Simulation summary

a shorted capacitor of polar (Pca21) HfO2 (001) between W(110) electrodes, 8 cation planes thick, bcc W strained to fit the film, abrupt single-domain model, polarization counted from cubic fluorite, with 1 O added for each outermost cation at its top interface, polarized toward the top interface / RPBE on r2SCAN+rVV10 geometries (remark: the same calculation in HSE06 missed its lab check) / electron barrier (interface that the polarization points away from) 1.63 eV / electron barrier (interface that the polarization points toward) 1.65 eV / hole barrier (interface that the polarization points away from) 2.91 eV / hole barrier (interface that the polarization points toward) 2.89 eV
the aqueous cleavage of the Ge-O bond of Ge(OH)F2-OSiH3 (a cluster model of SiGe's oxide) by F⁻, 3 further explicit waters, etchant at 1 mol/L, associative path / ωB97M-V/C-PCM//B3LYP-D4 (remark: this method missed its lab check; in ωB97M-V/SMD it lies below a neighboring minimum, so is no barrier from that side) / Gibbs energy of the second transition state relative to the separated reactants (H transfer, 25 °C) -23.7 kJ/mol / Gibbs energy of the fourth transition state relative to the separated reactants (H transfer, 25 °C) -12.1 kJ/mol
boundary diffusion of Ti in fcc Al along the Σ11 (113)[1-10] symmetric tilt boundary / GGA-PBEsol (remark: the same calculation in r2SCAN missed its lab check) / activation energy including any defect formation (along [1-10]) 1.74 eV / activation energy including any defect formation (along [33-2]) 2.27 eV
NTi (space group Fm-3m), ordered alloy with Cu on 1 of 8 Ti sites, cell formula Ti7CuN8, SG R3m, charge 0, tensile axis [100], other σij = 0 / r²SCAN (remark: the cell distorts with no load, and only one orientation of that was followed) / transverse strain (perpendicular to the load and to [011], at 9.4% tensile strain) -1.9 % / transverse strain (perpendicular to the load and to [011], at 10% tensile strain) -2.0 %
originally adsorbate-free Si(111) in the (2×2) adatom/rest-atom reconstruction, with 10.4 Br nm⁻² added by adsorption, reaction HBr(g) → Br(surface) + 1/2 H2(g), in-plane supercell area: 1.53 nm2 / HSE06//r2SCAN+rVV10 (remark: r2SCAN+rVV10 missed its lab check on metals; a rebuilt layer, which a real surface needn't reach) / mean reaction energy (from zero up to this coverage) -1.28 eV
α-cristobalite SiO2(101) with 2.4 OSiMe3 and 2.4 OH per nm², Al atom (bonded to C and 2 Cl, and to O of the surface) of intact adsorbed AlMeCl2, coverage 0.61 per nm² / PBEsol ΔSCF on r2SCAN+rVV10 geometries (remark: not checked against measurements; one of several forms of this termination) / core-level Al 2p3/2 binding-energy shift (relative to Al bonded to C and 2 Cl in gaseous AlMeCl2) -2.20 eV
elementary step CH3CH2I(ad) → C2H5(ad) + I(ad) on acac-modified Ru(0001) (ligand density 2.5 nm⁻²), 1.59 nm² cell, acac: acetylacetonate / rev-vdW-DF2 (remark: this method missed its lab check on clean surfaces' barriers; any barrier to entering the layer is left out) / energy of the transition state relative to the gas-phase reactant -1.20 eV
monoclinic HfO2 (space group P21/c), Zr–C defect pair (Zr(Hf)–C(O)), charge +1, spin 1/2, on the O site with 3 Hf at a mean 2.08 Å, about C1 symmetry, nucleus: Zr with 6 O at 2.08 to 2.22 Å and 1 C at 2.14 Å, part of the defect, 2.14 Å from the atom with the most spin / DD-PBE0 on HSE06 geometries (remark: the isotropic part is numerically unsure by about 3 MHz; the isotropic part lacks core polarization) / isotropic ⁹¹Zr hyperfine coupling a -3.11 MHz
ZrSi2 (space group Cmcm), C49 structure, axes c < a < b, in tension along [010], other stresses relaxed / r²SCAN / distance between the Zr-Si neighbours that the load stretches most (at 12.5% tensile strain) 3.204 Å / distance between the Zr-Si neighbours that the load stretches most (at 15% tensile strain) 3.264 Å / distance between the Zr-Si neighbours that the load stretches most (at 17.5% tensile strain) 3.333 Å / distance between the Zr-Si neighbours that the load stretches most (at 20% tensile strain) 3.419 Å / distance between the Zr-Si neighbours that the load stretches most (at 22.5% tensile strain) 3.508 Å
4H-CSi, O–N defect pair (O(C)–N(C)), both defect sites at hexagonal (h) C positions, net magnetization 1 μB in charge state +2 and 0 μB in charge state +1, with charge state +1 in a metastable structure / HISS (remark: the pair isn't bound at some charges; this method missed its lab check) / transition level above valence band (+2/+1) 2.20 eV / transition level below conduction band (+2/+1) 1.48 eV
AlN(0001) with a 3:4 ratio of adsorbed F to top-layer Al, Hf atom (bonded to 4 N, and to 2 F of the surface) of intact adsorbed Hf(NMe2)4, θ = 1.00 nm⁻² / HSE06 ΔSCF on r2SCAN+rVV10 geometries (remark: not checked against measurements; the slab has an unscreened polarization field; partly dissociated, with a bond stretched by over 18%; a bond of the surface opens; less sure for a transition metal in a compound) / core-level Hf 4f7/2 binding-energy shift (relative to Hf bonded to 4 N in gaseous Hf(NMe2)4) 2.07 eV
NH3* → NH2* + H* on Rh(211) precovered with 9.4 NH/nm², periodic surface cell of 1.07 square nanometres / rev-vdW-DF2 / N-H distance in the transition state (breaking bond) 1.91 Å / magnitude of the transition state's imaginary frequency (rigid slab) 196 cm-1 / net Bader charge on the adsorbate in the transition state -0.24 e / zero-point correction to the forward barrier -0.15 eV